r2SCAN+SOC gives a Mg_{i} (q = 0) center in MgCd5S2Te4 (Cm) (24-atom cell, μi = μi(pure element)) (remark: doubtful: it includes the strain energy of another functional's geometry) an E_f of 0.76 eV. HSE06 hybrid DFT predicts that a Vac_{As} (q = 0) center in In4AsSb3 (I-42m) (32-atom cell, μi = μi(pure element)) (remark: doubtful: it includes the strain energy of another functional's geometry) has an E_f of 2.95 eV. rVV10 predicts that a Va_{Pt} (q = 0) center (site 1 of 3) in V2Pt3Se5Te5 (P1) (30-atom cell, μi = μi(pure element)) has an E_f of 1.42 eV. r2SCAN meta-GGA gives a Vac_{Fe} (q = 0) center in ScFe2CP (Cmcm) (30-atom cell, μi = μi(pure element)) an E_f of 1.86 eV. r2SCAN meta-GGA gives a neutral Ca vacancy (10-fold site) in Ca4Bi2O (I4/mmm) (35-atom cell, from the pure elements) an E_f of 3.88 eV. DFT-LDA predicts that a H_{i} (q = 0) center in Pb3Sn2HgTe6 (Pm) (24-atom cell, μi = μi(pure element)) has an E_f of 0.98 eV. r2SCAN+SOC gives a Sn_{Pd} (q = 0) center (site 2 of 3) in Pd5CuSn2 (Pbam) (32-atom cell, μi = μi(pure element)) (remark: doubtful: it includes the strain energy of another functional's geometry) an E_f of 1.44 eV. r2SCAN meta-GGA predicts that a Vac_{Zn} (q = 0) center (site 2 of 3) in Ca2MgZn4Al3 (P-4m2) (30-atom cell, μi = μi(pure element)) (remark: doubtful) has an E_f of 1.14 eV. SevenNet-0+D3(BJ) (machine-learned potential) predicts that a Vac_{Ge} (q = 0) center in ZrTiGe2Te2 (P4mm) (24-atom cell, μi = μi(pure element)) has an E_f of 1.52 eV. PET-MAD-S 1.6 (machine-learned potential) gives a Mg_{Ga} (q = 0) center (3-fold site) in Mg2La3Ga9 (C2/m) (28-atom cell, μi = μi(pure element)) an E_f of 0.45 eV. DFT (PBEsol) predicts that a Vac_{Fe} (q = 0) center in FePd7 (Fm-3m) (32-atom supercell, Fe-rich conditions) has an E_f of 1.42 eV. HSE06 hybrid DFT gives a Vac_{Cr} (q = 0) center in Cr3GaTiSe8 (R3m) (26-atom cell, μi = μi(pure element)) (remark: doubtful: it includes the strain energy of another functional's geometry) an E_f of 4.76 eV. DFT (PBEsol) predicts that a neutral Ti-on-Ir antisite in ZrTiMoIr (F-43m) (32-atom cell, from the pure elements) has an E_f of 1.71 eV. r2SCAN+rVV10 predicts that a Vac_{Zr} (q = 0) center (next to 8 Fe and 6 Zr) in Zr3Fe2Rh (P4/mmm) (24-atom cell, μi = μi(pure element)) has an E_f of 3.95 eV. DFT (PBEsol) gives a Vac_{Ni} (q = 0) center (next to 6 Ge, 4 Ni and 1 Pt) in PdNi5PtGe4 (P3m1) (33-atom cell, μi = μi(pure element)) an E_f of 0.85 eV. DFT (PBEsol) gives a Vac_{Al} (q = 0) center in TiFe3Al2 (P4/mmm) (24-atom cell, μi = μi(pure element)) an E_f of 3.74 eV. PET-OMat-S (machine-learned potential) predicts that a Vac_{Rb} (q = 0) center in Rb2CrH5 (P4/mmm) (32-atom cell, μi = μi(pure element)) (remark: not the ground state) has an E_f of 2.12 eV. SevenNet-l3i5 (machine-learned potential) predicts that a neutral W vacancy in WNi3 (I4/mmm) (36-atom cell, W-rich) has an E_f of 1.82 eV. DFT-LDA predicts that a Vac_{Si} (q = 0) center (site 2 of 7) in Ir2Pt6GeSi7 (Pm) (32-atom cell, μi = μi(pure element)) (remark: doubtful: it includes the strain energy of another functional's geometry) has an E_f of 2.62 eV. DFT (PBEsol) predicts that a Vac_{Cl} (q = 0) center (next to 3 Cd) in a sheet of MgCd2Cl6 (27-atom cell, μi = μi(pure element)) has an E_f of 3.37 eV. HSE06 hybrid DFT gives a Vac_{Pd} (q = 0) center (site 2 of 4) in Pd8AgZn2 (C2/m) (33-atom cell, μi = μi(pure element)) (remark: doubtful: it includes the strain energy of another functional's geometry) an E_f of 1.18 eV. r2SCAN meta-GGA predicts that a Vac_{Si} (q = 0) center in Ba5InSi2 (I4/mcm) (32-atom cell, μi = μi(pure element)) has an E_f of 1.49 eV. vdW-DF2 gives a Vac_{Cu} (q = 0) center (site 3 of 4) in Au3Cu8 (C2/m) (33-atom supercell, Au-rich conditions) (remark: doubtful: it includes the strain energy of another functional's geometry) an E_f of -0.17 eV. PET-OMat-S (machine-learned potential) predicts that a neutral Al vacancy (next to 10 Al and 2 Au) in AuAl7 (Fm-3m) (64-atom cell, Au-rich) has an E_f of 0.17 eV. r2SCAN+D3(BJ) gives a Vac_{S} (q = 0) center (site 1 of 3) in Zr2TiS6 (P-3m1) (36-atom cell, μi = μi(pure element)) an E_f of 2.42 eV. MACE-MPA-0+D3(BJ) (machine-learned potential) predicts that a Vac_{O} (q = 0) center in KLaO2 (P6_3/mmc) (32-atom cell, μi = μi(pure element)) has an E_f of 6.48 eV. vdW-DF3-opt1 predicts that a neutral Zn vacancy (6-fold site) in MgCu6Zn6 (P6/mmm) (39-atom cell, from the pure elements) (remark: doubtful: it includes the strain energy of another functional's geometry) has an E_f of 1.14 eV. r2SCAN+D3(BJ) predicts that a Va_{F} (q = 0) center (site 1 of 3) in VB2F8 (C2/m) (33-atom cell, μi = μi(pure element)) has an E_f of 6.37 eV. SevenNet-0 (machine-learned potential) gives a Vac_{Ru} (q = 0) center (next to 4 Al and 4 Nb) in TiNb2Ru6Al3 (I4/mmm) (24-atom cell, μi = μi(pure element)) an E_f of 1.37 eV. r2SCAN meta-GGA gives a Vac_{Ag} (q = 0) center (site 1 of 2) in MgAg2MnO4 (P2/m) (32-atom cell, μi = μi(pure element)) an E_f of 2.00 eV. r2SCAN meta-GGA gives a Vac_{Cl} (q = 0) center in BeCu2Cl4 (I-42m) (35-atom cell, μi = μi(pure element)) an E_f of 4.07 eV. mBEEF predicts that a neutral Cl interstitial in KCdBiCl6 (P312) (27-atom cell, from the pure elements) (remark: doubtful: it includes the strain energy of another functional's geometry) has an E_f of 0.95 eV.